Simulation summary

Formula & Space group & System & Method & Remark & Result \\
\hline
antiperovskite Sc3InN & Pm-3m & - & HSE06 & - & N(E) within ~0.2 eV of E$_F$ 0.402 states/eV per atom; G$_{VRH}$ 92.40 GPa; VRH Young's modulus 218.6 GPa; C$_{11}$ 230.1 GPa; C$_{12}$ 57.09 GPa; C$_{44}$ 96.55 GPa \\
Fe2CoPdNi4 & P4/mmm & on the lattice of Fe2PtPdNi4 & r2SCAN & - & N(E) within ~0.2 eV of E$_F$ 0.630 states/eV per atom; spin polarization around the Fermi energy -55.28 %; highest spin moment of any atom 3.365 μB; orbital moment of the most magnetic element 0.058 μB \\
Au$_2$Ti & I4/mmm & +1.2% shear strain between [100] and [001] & r2SCAN & - & N(E) within ~0.2 eV of E$_F$ 0.454 states/eV per atom; mean Fermi velocity ⟨v$_F$⟩ 3.376 10⁵ m/s; spin polarization around the Fermi energy 44.78 %; highest spin moment of any atom 0.409 μB; energy difference ΔE with respect to the unstrained lattice 0.588 meV per atom; τ$_{shear}$ 0.884 GPa \\
SnAg$_4$La$_5$ & P4/mmm & - & HSE06 & - & N(E) within ~0.2 eV of E$_F$ 0.753 states/eV per atom \\
Cu$_2$Au$_3$ & R-3m & - & PBEsol & - & N(E) within ~0.2 eV of E$_F$ 0.303 states/eV per atom; G$_{VRH}$ 30.12 GPa; VRH Young's modulus 85.27 GPa; C$_{11}$ 226.1 GPa; C$_{12}$ 156.5 GPa; C$_{13}$ 133.9 GPa \\
TaAu5 & Cmmm & - & PBEsol & - & N(E) within ~0.2 eV of E$_F$ 0.725 states/eV per atom; G$_{VRH}$ 35.03 GPa; VRH Young's modulus 98.85 GPa; ν$_H$ 0.411; polycrystalline longitudinal sound velocity 3.504 km s⁻¹; S-wave velocity of the polycrystalline material 1.363 km s⁻¹ \\
Cu8AgAu & P2/m & - & HSE06 & - & N(E) within ~0.2 eV of E$_F$ 0.223 states/eV per atom \\
Ga$_3$PtIr$_2$ & P4/mmm & - & WC & - & N(E) within ~0.2 eV of E$_F$ 0.499 states/eV per atom \\
Ga$_2$PdLaSi & I4mm & - & MN12-L & - & N(E) within ~0.2 eV of E$_F$ 0.335 states/eV per atom \\
In$_2$AgMnTe$_4$ & I-42m & -3% biaxial strain in the (001) plane & r2SCAN & - & N(E) within ~0.2 eV of E$_F$ 0.341 states/eV per atom; spin polarization around the Fermi energy -74.66 %; highest spin moment of any atom 4.084 μB \\
Pt$_2$Mo & Immm & +1% biaxial strain in the (010) plane & r2SCAN & - & N(E) within ~0.2 eV of E$_F$ 0.594 states/eV per atom; mean Fermi velocity ⟨v$_F$⟩ 5.430 10⁵ m/s; energy difference ΔE with respect to the unstrained lattice 3.708 meV per atom; mean biaxial stress (tension positive) 3.905 GPa \\
Cu$_2$PtY$_3$Mg$_3$ & P-62m & at 2 GPa & MS2 & - & N(E) within ~0.2 eV of E$_F$ 0.988 states/eV per atom \\
Ta$_2$Se$_3$ & P2$_1$/m & -0.75% biaxial strain in the (100) plane & r2SCAN & - & N(E) within ~0.2 eV of E$_F$ 0.385 states/eV per atom; energy difference ΔE with respect to the unstrained lattice 1.084 meV per atom; mean biaxial stress (tension positive) -1.270 GPa \\
VSn$_2$S$_4$Te$_2$ & Cm & - & r²SCAN+SOC & - & N(E) within ~0.2 eV of E$_F$ 0.328 states/eV per atom \\
Ti3ZrC4 & Cmmm & on the lattice of Ti3VC4 & r2SCAN & - & N(E) within ~0.2 eV of E$_F$ 0.126 states/eV per atom \\
W$_3$Ta$_2$C$_2$N$_3$ & Amm2 & -1.5% biaxial strain in the (010) plane & PBEsol & doubtful: the differences between the cells may be largely numerical noise or rounding & N(E) within ~0.2 eV of E$_F$ 0.183 states/eV per atom \\
TaW6Nb & P4/mmm & - & rev-vdW-DF2 & - & N(E) within ~0.2 eV of E$_F$ 0.387 states/eV per atom \\
V3MoC4 & I4/mmm & - & PBEsol & - & N(E) within ~0.2 eV of E$_F$ 0.546 states/eV per atom; G$_{VRH}$ 222.2 GPa; VRH Young's modulus 546.5 GPa; C$_{11}$ 720.4 GPa; C$_{12}$ 145.1 GPa; C$_{13}$ 145.9 GPa \\
ScTa2In4 & I4/mmm & - & MS-PBEl & - & N(E) within ~0.2 eV of E$_F$ 0.464 states/eV per atom \\
TaNb2P3 & Immm & at 3 GPa & WC & - & N(E) within ~0.2 eV of E$_F$ 0.640 states/eV per atom \\
InAg$_2$Ni$_2$Pd & P3m1 & on the lattice of PdNi2Cu2In & WC & - & N(E) within ~0.2 eV of E$_F$ 0.517 states/eV per atom \\
ZnSr$_3$ & P4/mmm & +1% biaxial strain in the (001) plane & LDA & - & N(E) within ~0.2 eV of E$_F$ 0.743 states/eV per atom; mean Fermi velocity ⟨v$_F$⟩ 4.083 10⁵ m/s; energy difference ΔE with respect to the unstrained lattice 0.769 meV per atom; mean biaxial stress (tension positive) 0.432 GPa \\
Mo$_5$Ti$_3$ & Cmmm & - & PBEsol & - & N(E) within ~0.2 eV of E$_F$ 1.288 states/eV per atom \\
TaTi2Se6 & C2/m & -3.6% biaxial strain in the (001) plane, other dimensions held & r²SCAN+D3(BJ) & - & N(E) within ~0.2 eV of E$_F$ 0.381 states/eV per atom; energy difference ΔE with respect to the unstrained lattice 20.60 meV per atom; mean biaxial stress (tension positive) -4.485 GPa \\